Computed values

When In$_{\mathrm{C}}$ in 4H-silicon carbide (on the 2b site with 4 Si neighbours at a mean 1.88 Å) is calculated with HSE (remark: not checked against measurements), the minimum stable charge q$_{min}$ is -1 e. We ran HSE on Sn$_{\mathrm{Se}}$ in 2H-tungsten diselenide and found that its minimum stable charge q$_{min}$ is -2 e. We ran r²SCAN with HSE06 band edges on As$_{\mathrm{i}}$ in ordered In$_{0.125}$Al$_{0.875}$N (space group Cm) (an ordered alloy) (remark: a lower state may be missing) and found that its minimum stable charge q$_{min}$ is -1 e. When Mn$_{\mathrm{W}}$ in 2H-tungsten disulfide (space group P6$_3$/mmc) is calculated with DD-RSH-CAM (remark: a charge may not be stable; this method missed its lab check), the minimum stable charge q$_{min}$ is -2 e. We ran r²SCAN with HSE06 band edges on In$_{\mathrm{Zr}}$ in ordered Hf$_{0.5}$Zr$_{0.5}$O$_2$ (space group P2$_1$) (an ordered alloy) (remark: this method missed its lab check) and found that its minimum stable charge q$_{min}$ is -1 e. We ran r²SCAN+rVV10 with HSE06 band edges on C$_{\mathrm{Mo}}$ in 2H-molybdenum disulfide (remark: a charge may not be stable) and found that its minimum stable charge q$_{min}$ is -2 e. When Ni$_{\mathrm{Si}}$ in ordered Ge$_{0.25}$Si$_{0.75}$ (space group P$\bar{4}$m2) (an ordered alloy, on the 1c site with 4 Si neighbours at a mean 2.36 Å) is calculated with DD-RSH-CAM (remark: a further charge may be stable; a charge may not be stable; this method missed its lab check), the minimum stable charge q$_{min}$ is -2 e. When Mn on Si's site in zinc-blende GeSi (space group F-43m) is calculated with r²SCAN with HSE06 band edges (remark: a charge may not be stable; a further charge may be stable; this method missed its lab check), the minimum stable charge q$_{min}$ is -2 e. When Mo$_{\mathrm{Sc}}$ in ordered Sc$_{0.125}$Al$_{0.875}$N (space group Cm) (an ordered alloy) is calculated with DD-RSH-CAM (remark: a charge may not be stable), the minimum stable charge q$_{min}$ is -2 e. We ran HSE on Ta$_{\mathrm{i}}$ in sinoite (disilicon dinitride oxide) (remark: a lower state may be missing; this method missed its lab check) and found that its minimum stable charge q$_{min}$ is -3 e. We ran r²SCAN with HSE06 band edges on Br$_{\mathrm{Ge}}$ in germanium (Ge) (remark: a further charge may be stable; this method missed its lab check) and found that its minimum stable charge q$_{min}$ is -1 e. We ran DD-RSH-CAM on Pt$_{\mathrm{i}}$ in alpha-silicon nitride (space group P31c) (remark: a lower state may be missing; a further charge may be stable; the carriers may be the host's own; a charge may not be stable; this method missed its lab check) and found that its minimum stable charge q$_{min}$ is -4 e. When B$_{\mathrm{i}}$ in ordered In$_{0.75}$Al$_{0.25}$As (space group P$\bar{4}$3m) (an ordered alloy) is calculated with r²SCAN+rVV10 with HSE06 band edges (remark: a lower state may be missing), the minimum stable charge q$_{min}$ is 0.00 e. We ran DD-RSH-CAM on Pd$_{\mathrm{Sn}}$ in tetragonal rutile tin dioxide and found that its minimum stable charge q$_{min}$ is -2 e. We ran DD-RSH-CAM on Hf$_{\mathrm{As}}$ in alpha-arsenic triselenide (on the 4e site with 3 Se neighbours at a mean 2.42 Å) (remark: a charge may not be stable; this method missed its lab check) and found that its minimum stable charge q$_{min}$ is -3 e. We ran DD-RSH-CAM on F$_{\mathrm{i}}$ in tetragonal barium titanate (space group P4mm) (remark: the perfect host is probably unstable at 0 K; a lower state may be missing; a further charge may be stable; this method missed its lab check) and found that its minimum stable charge q$_{min}$ is -1 e. When Cr$_{\mathrm{Ga}}$ in beta-gallium oxide (space group C2/m) (on the 4i site with 6 O neighbours at a mean 2.00 Å) is calculated with r²SCAN with HSE06 band edges (remark: a further charge may be stable; this method missed its lab check), the minimum stable charge q$_{min}$ is 0.00 e. We ran DD-RSH-CAM on Cl$_{\mathrm{O}}$ in yttrium aluminum garnet (YAG) (remark: a lower state may be missing; the carriers may be the host's own; a charge may not be stable; a further charge may be stable; this method missed its lab check) and found that its minimum stable charge q$_{min}$ is -1 e. We ran r²SCAN with HSE06 band edges on Pt$_{\mathrm{i}}$ in rhombohedral perovskite lanthanum aluminate (remark: a lower state may be missing; a further charge may be stable) and found that its minimum stable charge q$_{min}$ is 0.00 e. When Ag on Hf's site in HfO2 (space group Pca21) is calculated with HSE, the minimum stable charge q$_{min}$ is -3 e. When P on Nb's site in B-Nb2O5 (space group C2/c) is calculated with r²SCAN with HSE06 band edges (remark: a charge may not be stable), the minimum stable charge q$_{min}$ is -2 e. We ran r²SCAN+rVV10 with HSE06 band edges on Al$_{\mathrm{i}}$ in α-molybdenum ditelluride (remark: a lower state may be missing; a further charge may be stable) and found that its minimum stable charge q$_{min}$ is 0.00 e. When F$_{\mathrm{i}}$ in zirconia (ZrO$_2$) (space group Pca2$_1$) is calculated with DD-RSH-CAM (remark: a lower state may be missing; a further charge may be stable; this method missed its lab check), the minimum stable charge q$_{min}$ is -1 e. When N$_{\mathrm{i}}$ in hexagonal lanthanum oxide is calculated with HSE (remark: a lower state may be missing; the guest may have taken a host atom's site; a further charge may be stable; this method missed its lab check), the minimum stable charge q$_{min}$ is -3 e.